rev-vdW-DF2//r2SCAN+rVV10 predicts that tris(acetylacetonato)ruthenium adsorbed on beta-Si3N4 (0001) with 6.0 OH and 6.0 NH groups per nm² (1.50 nm² supercell) (remark: not checked against measurements; a lower, reacted state exists; the slab has a lower form) has an adsorption energy for molecular (undissociated) adsorption, negative if favorable of -0.79 eV.

PBEsol at r2SCAN's lattice predicts that C on Al's site next to interstitial H in alpha-Al2O3 (R-3c) (charge +2, C1 symmetry, local vibrational mode: the 3rd highest of 6) (remark: its lab check passed, but had no case like this; may depend on the cell's size and k-points) has a mode frequency (harmonic) of 1470 1/cm.

LAK on r2SCAN geometries gives a Ga atom (neighbours O at 1.85, 1.86 and 1.87 Å; H at 1.70 Å; nearest metal Ga at 3.06 Å; 1.7 Å from the defect) at an O vacancy holding one H (charge 0; as H on metal; the missing O was bonded to 2 Ga and 1 Zn; nearest metals Ga at 1.8 Å, Ga at 2.0 Å, Zn at 2.4 Å, Ga at 3.6 Å and Ga at 3.7 Å) in amorphous Ga-Zn-O with Ga:Zn = 1:1 (remark: a learned potential made the glass; this form is never the stable one in HSE06) an integrated s spin density within the atom's PAW sphere of 0.018 electrons, a l = 1 projected spin population in the atom's PAW augmentation sphere of 0.026 electrons and a net spin of d character in the atom's projector augmented-wave sphere of 0.004 electrons.

r2SCAN molecular dynamics gives one impact of a neutral 5 eV H atom on amorphous SiO2 with 1.4 free OH groups per nm² (normally incident, aimed 0.34 Å from O at depth 0.6 Å and 1.46 Å from Si at depth 1.2 Å, substrate temperature 0 K, depths relative to the highest substrate atom, negative above it) (remark: one trajectory, not a mean; a learned potential made the glass) a depth of the projectile at t = 12.4 fs of -0.18 angstrom, a depth of the projectile at t = 14.7 fs of -0.38 angstrom, a depth of the projectile at t = 17 fs of -0.57 angstrom and a depth of the projectile at t = 19.3 fs of -0.77 angstrom.

RPBE//rev-vdW-DF2 predicts that the reaction CH2CHCCH2* → CH2CCHCH* + H* on Ir(111) has an activation energy from the adsorbed reactant of 0.72 eV.

transition-state theory on r2SCAN+rVV10 gives the reaction [C6H6N]* + Mo(NtBu)2(NMe2)2 → NMe2* + [C6H6N]Mo(NtBu)2(NMe2)* (Mo(NtBu)2(NMe2)2 = bis(tert-butylimido)bis(dimethylamido)molybdenum) at a full inhibitor layer of aniline (bound by aniline → C6H6N* + ½ H2; 2.6 per nm²), less one molecule per cell, on bare molybdenum(110) (1.54 nm² supercell, gas pressure 10 Pa) (remark: not checked against measurements; an unconfirmed saddle; with estimated vibrations) an Arrhenius activation energy of the reaction from the adsorbed state at 250 °C of 0.07 eV, a log10 of the pre-exponential factor for the reaction from the adsorbed state in s⁻¹ at 250 °C of 9.5, a log10(k/s⁻¹) from the adsorbed state at 250 °C of 8.8, a log10(k_rev/s⁻¹) at 250 °C of 5.3 and a log10 of the forward rate per site in s⁻¹ at 250 °C, ignoring the reverse reaction of 3.1.

r2SCAN ΔSCF on HSE06 geometries predicts that the mean line of the regular O atoms inside the amorphous SiO2 in a stack of a-ZrO2 on a-SiO2 (remark: one small model of the interface; includes this model's interface dipole) has an O 1s chemical shift from the average binding energy in the bulk-like region of the amorphous ZrO2 of 1.99 eV.

scalar-relativistic Hartree-Fock predicts that the Ca + Os system (two neutral atoms in free space) (lowest-energy state found, separate α and β spatial orbitals) (remark: unlike r2SCAN's) has a net number of unpaired spins at a separation of 1.6 Å of 2, a net number of unpaired spins at a separation of 2 Å of 4 and a net number of unpaired spins at a separation of 2.2 Å of 4.

r2SCAN meta-GGA predicts that an interstitial C atom complexed with an interstitial H atom in diamond cubic Si (charge 0, C1 symmetry, local vibrational mode: the 7th highest of 7, mostly of atoms other than the defect's H and C) has a squared amplitude of the normalized mass-weighted eigenvector on a Si atom 1.83 Å from the defect C of 0.18, a squared amplitude of the normalized mass-weighted eigenvector on a Si atom 1.89 Å from the defect C of 0.13, a squared amplitude of the normalized mass-weighted eigenvector on a Si atom 1.91 Å from the defect C of 0.12, a fraction of the mode's kinetic energy on a nearby Si atom (largest contribution among 3 such atoms) of 0.11, a normalized kinetic energy distribution (KED) weight of the Si atom contributing 2nd most to the mode out of 3 nearby of 0.08 and a fraction of the mode's kinetic energy on a nearby Si atom (3rd largest contribution among 3 such atoms) of 0.06.

r2SCAN meta-GGA predicts that an In atom (neighbours O at 2.04, 2.06, 2.11, 2.23 and 2.29 Å; nearest metal In at 3.19 Å; 2.81 Å from the defect) at interstitial H (charge 0; as H on metal; nearest metals In at 2.1 Å, In at 2.7 Å, In at 2.8 Å, Zn at 3.0 Å and In at 3.4 Å) in low-density amorphous structure of InGaZnO4 at 5.53 grams per cubic centimetre (remark: a learned potential made the glass; this method's Ga and In couplings were 30 to 70% too small in two measured radicals; the isotropic part lacks core polarization; this form is never the stable one in HSE06) has an A_iso(¹¹⁵In) of -56.3 MHz, a principal ¹¹⁵In hyperfine coupling constant of least magnitude of -53.8 MHz, a principal hyperfine parameter A_ii of ¹¹⁵In (second largest in magnitude) of -57.3 MHz and a principal value of A(¹¹⁵In) with the largest magnitude of -57.7 MHz.

ωB97X-D3(BJ) gives gaseous HfClBr2⁻ (singlet, anion of: dibromochlorohafnium) a net Hirshfeld charge on the Hf atom of -0.04 e, a net Hirshfeld charge on the Cl atom of -0.31 e and a Hirshfeld atomic charge of each Br of -0.32 e.

PBEsol on rescaled r2SCAN geometries gives cleavage through a sheet of interstitial H in the (111) plane of Pt (Fm-3m, #225) (1 H per 4 primitive in-plane unit cells (planar density 3.72 × 10¹⁴ cm⁻²), electrically neutral cell, fracture plane between layers initially 2.27 Å apart) (remark: not checked against measurements) a relaxed cleavage energy (sum over both faces) of 3.07 J/m^2.

RPBE on r2SCAN+rVV10 geometries gives a shorted capacitor of polar (Pca21) Hf0.5Zr0.5O2 (001) between W(110) electrodes (8 cation planes thick, ordered alloy, bcc W strained to fit the film, abrupt single-domain model, polarization counted from cubic fluorite, with 1/2 O added and 1/2 H added for each outermost cation at its top interface, polarized toward the top interface) (remark: not checked against measurements; includes any change in the interface's reconstruction) an energy change from the stoichiometric interface (relative to O2 and H2 at 0 K, uncorrected) of -3.46 eV per OH added.

HSE06 hybrid DFT gives a Cr-for-Ga substitution in zinc-blende GaSb a d_NN(Cr–Sb) at q = 0 of 2.65 angstrom, a Cr off-site displacement, q = 0 of 0.02 angstrom, a d_NN(Cr–Sb) at q = -1 of 2.65 angstrom, a Cr off-site displacement, q = -1 of 0.03 angstrom, a d_NN(Cr–Sb) at q = -2 of 2.62 angstrom and a Cr off-site displacement, q = -2 of 0.11 angstrom.

r2SCAN meta-GGA gives a Sn-for-Ce substitution in cubic CeO2 (remark: this charge state isn't settled) a d_NN(Sn–O) at q = 0 of 2.22 angstrom and a Sn off-site displacement, q = 0 of 0.00 angstrom.

r2SCAN+rVV10 gives the antipolar Pbca polymorph of Hf0.5Zr0.5O2 co-substituted with aluminum (6.25% of metal sites) and gallium (6.25% of metal sites) and compensated by oxygen vacancies (3.12% of oxygen sites) (unstressed, disorder represented by a single Hf14Zr14Al2Ga2O62 quasirandom cell) a Bader charge of Al (average) of 2.60 e, a Bader charge of Hf (average) of 2.72 e, a Bader charge of Zr (average) of 2.68 e, a Bader charge of Ga (average) of 1.97 e and a Bader charge of O (average) of -1.37 e.

scalar-relativistic r2SCAN predicts that an isolated pair of neutral Si and Pd atoms (lowest electronic state found, spin-unrestricted) has an expectation value of S² at a separation of 1.1 Å of 2.01, an expectation value of S² at a separation of 1.2 Å of 2.01, an expectation value of S² at a separation of 1.3 Å of 2.01, an expectation value of S² at a separation of 1.4 Å of 0.00, an expectation value of S² at a separation of 1.5 Å of 0.00 and an expectation value of S² at a separation of 1.6 Å of 0.00.

r2SCAN-D4//ωB97X-D3(BJ) predicts that the homogeneous gas reaction RhCl3 + SiCl2 → Rh(SiCl3)Cl2 (bond insertion) (remark: the same calculation in ωB97M-V missed its lab check on transition metals' reaction enthalpies; a ground state's spin is unsure) has a ΔH of reaction at 298 K of -322.0 kJ/mol.

rev-vdW-DF2 predicts that interstitial hydrogen just below the silicon-terminated (011) surface of IrSi (axes b < a < c, the most weakly bound atom of an adsorbed layer of 10.2 H atoms/nm² (8 per cell), with the others left on the surface, most stable site 2.15 to 4.3 Å deep) (remark: this method missed its lab check on pure metals; a whole plane shifted sideways, so it may depend on the slab's size) has an energy relative to adsorbed H of 1.31 eV.

r2SCAN with HSE06 band edges gives an As-for-O substitution in tetragonal GeO2 (remark: the host's gap may be too narrow; the carriers probably lie mostly on the host's atoms; this method missed its lab check) a (0/+) defect level above the top of the valence band of 2.60 eV, a (0/+) defect level below the bottom of the conduction band of 1.15 eV, a (−/0) defect level above the top of the valence band of 3.58 eV and a (−/0) defect level below the bottom of the conduction band of 0.18 eV.

DFT (PBEsol) predicts that RuAl(110) / TaN(0001) (WC type, Ta-terminated) coincidence interface containing interstitial C (area per solute 1.51 nm², supercell with 6:10 surface cells, rotation angle 24.7°, in-plane strains in TaN of 1.6% and -0.5%) (remark: not checked against measurements; an idealized interface, with no sites tried inside the TaN) has a segregation energy at the most stable site, relative to an interstitial site in bulk RuAl (negative = favourable) of -1.29 eV.

B2GP-PLYP-D3(BJ)//ωB97X-D3(BJ) predicts that the gas-phase dissociation GeEtCl2 → GeEtCl + Cl (remark: not checked against measurements) has a bond cleavage energy at 0 K of 2.68 eV.

PBEsol (partly with r2SCAN force constants) + T-matrix and Boltzmann transport predicts that F on P's site in zinc-blende InP (F-43m) (charge +2, F relaxed off the site, no free-carrier scattering, 1e20 defects/cm³) (remark: the same calculation in r2SCAN missed its lab check on dopants that give free carriers; the defect's scattering is probably a little low; rough, as an atom is too loosely held to be harmonic) has an average defect scattering rate of 0.5 THz phonons from the force-constant difference alone of 1.2 ns⁻¹, an average defect scattering rate of 1 THz phonons from the force-constant difference alone of 140 ns⁻¹, an average defect scattering rate of 1.5 THz phonons from the force-constant difference alone of 67 ns⁻¹, an average defect scattering rate of 2 THz phonons from the force-constant difference alone of 68 ns⁻¹ and an average defect scattering rate of 3 THz phonons from the force-constant difference alone of 120 ns⁻¹.

RPBE//rev-vdW-DF2 predicts that Ru(dmpd)2 adsorbed on Ru(0001) precovered with 7.5 O per nm² (1.59 nm² cell, dmpd: 2,4-dimethylpentadienyl) (remark: the same calculation in rev-vdW-DF2 missed its lab check on clean surfaces) has an adsorption energy, with more negative values meaning stronger binding of 0.76 eV and a change in adsorption energy relative to the clean surface (positive = weaker binding) of -0.15 eV.

r2SCAN on r2SCAN+rVV10 geometries predicts that Br-doped 2H-WS2 (P63/mmc) with 1% of S sites substituted (3.7×10²⁰ cm⁻³) (bulk layered structure, periodically repeated neutral impurities, r2SCAN+rVV10 lattice of the pure host, spin-orbit coupling not included) (remark: not checked against measurements; its carriers are neither clearly free nor bound) has a CB velocity ratio (doped/undoped, corrected for zone folding, at the E_F expected for 1 e⁻ per dopant) of 0.79, a spectral weight of the unfolded conduction band at the level corresponding to one electron per dopant of 61 %, a Br character of the conduction band at the Fermi level corresponding to one electron per dopant of 4.8 % and a pre-doping CB weight on the replaced atom at E_F for 1 e⁻ per dopant of 0.3 %.

transition-state theory on HSE06-D3(BJ)//r2SCAN+rVV10 gives the reaction [C6H6N]* + HfCp(NMe2)3 → NMe2* + [C6H6N]Hf(C5H5)(NMe2)2 (HfCp(NMe2)3 = (cyclopentadienyl)tris(dimethylamido)hafnium) at a full inhibitor layer of aniline (bound by aniline + OH* → C6H6N* + H2O; 4.2 per nm²) on amorphous HfO2 surface bearing 6.7 OH groups per nm² (1.19 nm² supercell, gas pressure 10 Pa) (remark: not checked against measurements; from a constrained structure, not a true saddle; one patch of a glass that a learned potential made; the final products' energy is unknown; with estimated vibrations) a log10(net TOF / s⁻¹) at 150 °C, without competing reactions of -42.6, a log10(net TOF / s⁻¹) at 250 °C, without competing reactions of -35.8 and a log10(net TOF / s⁻¹) at 350 °C, without competing reactions of -31.2.

HSE06 + transition-state theory with a kT/h prefactor gives O vacancy in the vicinity of the a-InGaZn4O7/a-Al2O3 interface (0.2 Å into the amorphous Al2O3 from interface 1, total charge +2, reaction: H in the O vacancy + H on a nearby anion → the vacancy + H2) (remark: one path at one site in one model; not checked against measurements) a lg(k_f/s⁻¹), ZPE-corrected, at 125 °C of -6.1, a lg(k_f/s⁻¹), ZPE-corrected, at 400 °C of 1.9, a log10(k_rev/s⁻¹) with zero-point energy correction at 125 °C of 9.7 and a log10(k_rev/s⁻¹) with zero-point energy correction at 400 °C of 11.2.

harmonic transition-state theory on r2SCAN+rVV10//rev-vdW-DF2 gives the bond scission of adsorbed CH3C(C)N that gives CH3CC* and N* on cobalt (0001) (remark: the same calculation in rev-vdW-DF2 missed its lab check on barriers) a log10(k_f/s⁻¹) at 200 °C of 2.4, a log10(k_f/s⁻¹) at 300 °C of 4.3, a log10(k_f/s⁻¹) at 400 °C of 5.7 and a log10 of the reverse rate constant in s⁻¹ at 300 °C, per site at unit coverages of 3.0.

rev-vdW-DF2 on r2SCAN+rVV10 geometries predicts that one He atom in Si40O40N18C10H14 model of amorphous SiOCN with 11 at.% hydrogen (at the migration bottleneck of one glass model, inside a ring with 7 Si, 2 N and 5 O members, centred 1.76 Å from the nearest atom before gas insertion, tightest contact 2.18 Å from guest He to host O) (remark: not checked against measurements; the glass is a bond-switching model) has a permeation activation energy E_P (maximum along the most favorable pathway through the glass, measured from the free gas) of 0.68 eV and a diffusion barrier (highest point on the lowest-barrier path through the glass, relative to the lowest-energy site) of 0.74 eV.

HSE06 hybrid DFT gives interstitial O in a stack of orthorhombic Hf0.5Zr0.5O2 between TiN(111) electrodes with 5.6 more O per nm² (5.5 Å from the electrode's outer plane at interface 1, in the orthorhombic Hf0.5Zr0.5O2, 6.3×10¹³ per cm²) (remark: one site in one model; run without spin; only one void was searched; not checked against measurements) a formation energy with the electron reservoir at the electrode Fermi level and O2 molecules as the atomic reservoir of -4.02 eV.

CCSD(T)//ωB97X-D3(BJ) predicts that the gas-phase ion-pair formation e⁻ + SiH(OMe) → SiH⁻ + OCH3⁺ (rearranged) + e⁻ (remark: not checked against measurements) has a thermochemical threshold at 0 K of 10.57 eV.

rev-vdW-DF2 gives an interstitial oxygen impurity just beneath the (111) face of palladium (1.7 oxygen atoms per nm², in the most stable of the sites lying 2.15 to 4.3 Å under the surface) an O height above the topmost atoms of the clean surface of -3.72 angstrom, an O–Pd NN distance of 1.95 angstrom and an atoms-in-molecules (AIM) charge of oxygen of -0.69 e.